Simulation summary

PdCaO3 (space group Cmcm) | HSE06 | calculated band gap: 2.50 eV
ScIn2AlN4 (space group Cmmm) | LDA | calculated band gap: 1.20 eV